First-principles data

Task: estimate the GGA-PBEsol result for ordered SrS₀.₈Se₀.₂ in C2/m (remark: doubtful).
Answer: conduction-band effective mass 0.39 m_0

Q: What does PET-OMat-S+D3(BJ) (machine-learned potential) give for ordered In₀.₈Ga₀.₂N in I-4 (+1.2% biaxial strain parallel to (001))?
A: The E_strain is 2.161 meV atom⁻¹ and the direction-averaged in-plane stress σip (positive for tension) is 1.890 GPa.

Q: What does OFR2 give for GaIn₃N₂Sb₂ in Pm (remark: doubtful: the average over energy may be far from the value at the Fermi level itself, and can even change the other way)?
A: The density of states within about 0.2 eV of the Fermi energy is 0.293 states/eV per atom.

Task: estimate the r²SCAN result for Pd₄InSn₂Sb in Pmm2 (remark: without LO-TO splitting).
Answer: top zone-centre optical mode 177 cm-1